Calculated properties

With LAK on r2SCAN geometries, we obtain for an O atom (bonded to 3 In; 2.68 Å from the defect) at an O vacancy holding one H (charge +1; as H on metal; the missing O was bonded to 3 In and 1 Ga; nearest metals Ga at 1.9 Å, In at 2.5 Å, In at 2.5 Å, In at 2.6 Å and Ga at 3.3 Å) in a-InGaZnO4 at a low density of 5.53 g/cm³ (remark: such values missed their lab check; a learned potential made the glass) a ¹⁷O NMR quadrupolar coupling parameter C_Q of 3.08 MHz.